First-principles data

With r2SCAN, we obtain for rhombohedral RbPbCl<sub>3</sub> (rubidium lead trichloride) (space group No. 148) (+1.6% biaxial strain in (11-20), no Poisson relaxation) a calculated energy gap of 4.12 eV.
Calculations on Sr2CrSbO6 (space group C2/m) (spins parallel) with HSE06 yield a calculated energy gap of 2.99 eV.
With GW (G0W0 from HSE06), we obtain for monoclinic Ge2 Sb4 Se1 Te7 (space group No. 6) (sheared by +2.25% between the [010] and [001] axes) (remark: doubtful) a calculated energy gap of 0.48 eV.
Calculations on tetragonal Fe2 P2 U1 (space group No. 129) (+1.5% (001) biaxial strain) with LDA (VWN) yield a calculated energy gap of 0.00 eV.
Calculations on monoclinic Al2 In2 P3 Sb1 (space group No. 8) with GAM yield a calculated energy gap of 0.42 eV.
With optB88-vdW, we obtain for monoclinic Co2 Fe1 Ru1 Y4 (space group No. 6) (+1.5% (010) biaxial strain) a calculated energy gap of 0.00 eV.
With optPBE-vdW, we obtain for SbIn3S4Te2 (space group Cm) (+1.6% uniaxial strain along [001]) a calculated energy gap of 1.54 eV.
Calculations on orthorhombic Ca1 Cu2 O3 (space group No. 59) (+1% (001) biaxial strain) with r2SCAN+D3(BJ)-ATM yield a calculated energy gap of 0.00 eV.
When unstrained AlN (zinc blende, F-43m) is measured, the band gap is 5.34 eV (indirect). With WC, we obtain for AlN (space group F-43m) (+1.5% shear strain between [110] and [001]) a calculated energy gap of 3.16 eV.
With HSE06, we obtain for orthorhombic Al2 B2 Mn3 (space group No. 65) (magnetic moments reversed on every other (001) plane) a calculated energy gap of 0.00 eV.
With PBEsol, we obtain for Mo2Ni (space group I4/mcm) (+1.6% biaxial strain in the (001) plane) a calculated energy gap of 0.00 eV.
With PBEsol+D3(BJ), we obtain for monoclinic Al1 Cd1 Cu4 (space group No. 12) a calculated energy gap of 0.00 eV.
Calculations on monoclinic Be1 Se2 Zn1 (space group No. 8) ([010] axis strained uniaxially by -0.8%) with r2SCAN yield a calculated energy gap of 2.98 eV.
With PBE0, we obtain for monoclinic Ag1 H2 Na1 S2 (space group No. 6) a calculated energy gap of 3.53 eV.
Calculations on beta-oxygen with LDA yield a calculated energy gap of 0.91 eV.
With HSE06, we obtain for hexagonal Al3 B1 Co6 Y2 (space group No. 187) a calculated energy gap of 0.00 eV.